With hybrid DFT (HSE06), we obtain for the ordered Hf1.5Zr0.5Co(110) surface (No. 26) (slab thickness = 3.8 Å) a work function of 3.07 eV. With DFT (r2SCAN), we obtain for the Ti4AlSb(110) surface (No. 12) (slab thickness = 6.8 Å) a work function of 3.47 eV. With DFT (r2SCAN), we obtain for the (001) surface of Ba4AgGe (C2/c) (6.2 Å film) a work function of 2.41 eV. With DFT (r2SCAN), we obtain for the YGaGe(11-20) surface (No. 156) (slab thickness = 10.3 Å) (remark: doubtful: the cell's symmetry or starting geometry may have kept it from a lower structure) a work function of 4.12 eV. Calculations on a (110) slab of TaNbSi (~9 Å thick ({112} of the parent tetragonal lattice), outermost Ta replaced by Zr) with DFT (r2SCAN) yield a work function of 3.32 eV. With DFT (r2SCAN), we obtain for the SrCoSi(100) surface (No. 129) (slab thickness = 5.8 Å) a work function of 2.62 eV. Calculations on the Mg8Bi(100) surface (No. 139) (slab thickness = 19.4 Å) with MS-PBEl yield a work function of 3.38 eV. Calculations on the Pt2Ag(001) surface (No. 11) (slab thickness = 8.3 Å) with hybrid DFT (HSE06) yield a work function of 4.54 eV. Calculations on the CsCrTe2(11-20) surface (No. 166) (slab thickness = 4.1 Å) with DFT (PBEsol) yield a work function of 3.55 eV. With DFT (PBEsol), we obtain for the (010) surface of LiLa2ReO6 (P21/c) (11.3 Å film) (remark: doubtful) a work function of 3.85 eV. Calculations on the (100) surface of Au5Cu4Ga2 (C2/m) (12.8 Å film) with DFT-LDA yield a work function of 4.78 eV. Calculations on the (11-20) surface of TaCrAlC (P-6m2) (7.4 Å film) with DFT (r2SCAN) yield a work function of 3.93 eV. Calculations on the Y3Sc7(010) surface (No. 12) (slab thickness = 9.4 Å) with DFT-LDA yield a work function of 2.97 eV. Calculations on the Sc2RhGa3(10-10) surface (No. 194) (slab thickness = 13.6 Å) with hybrid DFT (HSE06) yield a work function of 3.50 eV. Calculations on a (110) slab of MnFe2PdNi2 (thickness ~7 Å, Co replacing the outermost Mn atoms) with DFT (r2SCAN) yield a work function of 4.57 eV. With DFT (r2SCAN), we obtain for the CoNi3Cu2(11-20) surface (No. 156) (slab thickness = 4.9 Å) a work function of 4.35 eV.